DFT results

ZrSnS$_4$ (Pmn2$_1$), Mo$_{Sn}$ center, site fraction 1/4; r2SCAN+rVV10; substitution energy E$_{sub}$ -0.26 eV
NbTi2C3 (P-3m1), (10-10) surface, 5.3 Å film; HSE (remark: doubtful: it includes the strain energy of another functional's geometry); specific surface energy 3.90 J m-2